{"formula": "orthorhombic Ti3VC4", "sg": "No. 65", "xc": "HSE06", "DOS within ~0.2 eV of EF [states/eV per atom]": 0.192}
{"formula": "ZrScCu", "sg": "P4/nmm", "xc": "r2SCAN", "DOS within ~0.2 eV of EF [states/eV per atom]": 1.114}
{"formula": "hexagonal TiNi3SiGe", "sg": "No. 187", "xc": "HSE06", "DOS within ~0.2 eV of EF [states/eV per atom]": 0.377}
{"formula": "orthorhombic CoFe5", "sg": "No. 38", "xc": "PBEsol", "remark": "doubtful", "DOS within ~0.2 eV of EF [states/eV per atom]": 1.166, "spin polarization ratio near the Fermi energy [%]": 3.11, "maximum local spin moment [Bohr magnetons]": 0.833}